Task: estimate the PBEsol result for the P adatom on the (111) surface of cubic Cu (space group Fm-3m, No. 225) (surface: vicinal (332) (unreconstructed), step: B (close-packed, triangular microfacet), terrace width: 11.7 Å, coverage: 1 P/7.6 Å of step, site: mid-terrace fcc hollow, coordination: 3 Cu_terrace).
Answer: height relative to the unrelaxed terrace 1.55 Å and shortest phosphorus-copper distance 2.19 Å

Q: What does PBEsol give for the N adatom on the (110) surface of cubic RuAl intermetallic (space group Pm-3m, No. 221) (unreconstructed vicinal (5 4 -1) surface, steps along [1-11], terrace width 10.9 Å, one N per 10.3 Å of step length, N at a mid-terrace site coordinated to 1 terrace Ru)?
A: The height relative to the unrelaxed terrace is 2.04 Å and the shortest nitrogen-ruthenium distance is 1.64 Å.

Q: What does PBEsol give for the In solute atom at the (111) surface of cubic Co (space group Fm-3m, No. 225) (In adsorbed at a threefold hcp site on the terrace, one every 7.3 Å along the step direction, unreconstructed (332) vicinal with 11.3 Å wide terraces and close-packed type-B steps (triangular microfacets))?
A: The height relative to the unrelaxed terrace is 2.19 Å and the shortest indium-cobalt distance is 2.65 Å.

Task: estimate the PBEsol result for the Bi solute atom at the (110) surface of cubic Mo (space group Im-3m, No. 229) (unreconstructed vicinal (5 4 -1) surface, steps along [1-11], terrace width 11.5 Å, one Bi per 8.1 Å of step length, Bi substituting for a surface-layer Mo atom in the middle of the terrace).
Answer: height relative to the unrelaxed terrace 0.69 Å and shortest bismuth-molybdenum distance 2.89 Å